Calculated properties

Calculations on an N vacancy near the interface of SiO2 on Si3N4 (model 2) (0.4 Å into the amorphous SiO2 from interface 2, at a site bonded to 3 Si) with HSE06 (remark: one site in one model; the defect moves or rebonds away from this site) yield a total spin magnetization in charge state 0 of 1 μB, a closest Si–Si distance across the vacancy at charge 0 of 3.14 Å and a largest Hirshfeld atomic magnetic moment, on Si, in charge state 0 of 0.59 μB.
With HSE06, we obtain for near-interface O interstitial in Al2O3/Ge(001) (0.1 Å into the amorphous Al2O3 from interface 2, the lower (001) face of Ge against Al2O3, bonded to 1 Al + 2 Ge at charge 0, bonded to 2 Ge at charge -2) (remark: one site in one model; its rebonding leaves an atom further out short of a bond; the defect moves or rebonds away from this site) a total spin magnetization in charge state -2 of 0.00 μB, a distance from the O atom to its nearest bonded neighbor, Ge, in the -2 charge state of 1.734 Å and a q_IAO(O), charge state -2 of -0.78 e.
With HSE06, we obtain for a near-interface H_i at the GaN(1-100)/SiO2 interface (1.3 Å into the GaN from interface 2, bonded to 1 N at charge +1, bonded to 3 Ga at charge -1) (remark: one site in one model) a total spin magnetization in charge state +1 of 0.00 μB, a distance from the H atom to its nearest bonded neighbor, N, in the +1 charge state of 1.004 Å and a q_IAO(H), charge state +1 of 0.27 e.
Calculations on an O vacancy in the near-interface region of SiO2 on strained Si0.75Ge0.25(001) (matched to Si) (0.4 Å into the amorphous SiO2 from interface 1, at a site bonded to 2 Si) with HSE06 (remark: one site in one model) yield a total spin magnetization in charge state +2 of 0.00 μB and a closest Si–Si distance across the vacancy at charge +2 of 4.26 Å.
With HSE06, we obtain for Bi on B's site beside a vacancy of N in free-standing monolayer h-BN (remark: such sites, shapes and spins missed their lab check) a net magnetic moment from spin at q = -1 of 0.0 μB, a nearest-neighbour Bi–B distance in charge state -1 of 2.32 Å and a Q_B(Bi) at q = -1 of 0.79 e.
With HSE06, we obtain for O vacancy close to the GaAs(110)/HfO2 interface (2.0 Å into the amorphous HfO2 from interface 1, the upper (110) face of GaAs against HfO2, at a site bonded to 3 Hf) (remark: one site in one model) a total spin magnetization in charge state +2 of 0.00 μB and a closest Hf–Hf distance across the vacancy at charge +2 of 3.79 Å.
With HSE06, we obtain for a Si vacancy with added H near the interface of Si2N2O on Si(001) (3.5 Å into the Si from interface 1) (remark: one site in one model) a total spin magnetization in charge state +1 of 0.00 μB, a distance from the H atom to its nearest bonded neighbor, Si, in the +1 charge state of 1.495 Å and a q_IAO(H), charge state +1 of -0.08 e.
With HSE06, we obtain for a Si vacancy near the interface of nitridated SiO2 with the polar faces of 4H-SiC (3.8 Å into the 4H-SiC from interface 2, the C face, (000-1), of 4H-SiC against nitrided SiO2, at a site bonded to 4 C) (remark: one site in one model; the defect moves or rebonds away from this site; its rebonding leaves an atom further out short of a bond) a total spin magnetization in charge state +2 of 0.00 μB and a closest C–C distance across the vacancy at charge +2 of 1.52 Å.
With HSE06, we obtain for a Ga vacancy with added H near the interface of Si3N4 on the polar faces of Al0.25Ga0.75N (3.2 Å into the Al0.25Ga0.75N from interface 1, the metal face, (0001), of Al0.25Ga0.75N against Si3N4) (remark: one site in one model) a total spin magnetization in charge state -2 of 0.00 μB, a distance from the H atom to its nearest bonded neighbor, N, in the -2 charge state of 1.028 Å and a q_IAO(H), charge state -2 of 0.33 e.
With HSE06, we obtain for W on Si's site near the interface of SiO2 on Si(001) (model 3) (1.4 Å into the amorphous SiO2 from interface 2, at a site bonded to 4 O) (remark: one site in one model) a total spin magnetization in charge state +2 of 0.00 μB, a distance from the W atom to its nearest bonded neighbor, O, in the +2 charge state of 1.759 Å, a q_IAO(W), charge state +2 of 1.99 e and a largest Hirshfeld atomic magnetic moment, on W, in charge state +2 of 0.32 μB.
Calculations on V_O + Cl near the Al2O3/In0.5Ga0.5As(001) interface with cation termination (0.1 Å into the In0.5Ga0.5As from interface 1, the upper cation-terminated (001) face of In0.5Ga0.5As against Al2O3) with HSE06 (remark: one site in one model) yield a total spin magnetization in charge state +1 of 0.00 μB, a distance from the Cl atom to its nearest bonded neighbor, Ga, in the +1 charge state of 2.420 Å and a q_IAO(Cl), charge state +1 of -0.19 e.
With HSE06, we obtain for an O vacancy with added F near the interface of amorphous Al2O3 on amorphous SiO2 (1.2 Å into the amorphous Al2O3 from interface 2) (remark: one site in one model) a total spin magnetization in charge state +1 of 0.00 μB, a distance from the F atom to its nearest bonded neighbor, Si, in the +1 charge state of 1.594 Å and a q_IAO(F), charge state +1 of -0.50 e.